HSE06 ΔSCF on r2SCAN+rVV10 geometries gives a surface Zr atom (bonded to 6 O, and to Cl of the adsorbate; 0.9 Å below the adsorbate-free surface's top heavy atom; one of 2 alike) beside intact adsorbed SiCl4 on clean m-ZrO2(-111) (coverage 0.75 per nm²) (remark: its lab check passed, but had no case like this; its calibration, in a metal, may not carry over; at best metastable, as a reacted form is lower; less sure for a transition metal in a compound) a BE(Zr 3d5/2) relative to E_vac of the surface prior to adsorption (single-line experimental calibration) of 186.89 eV.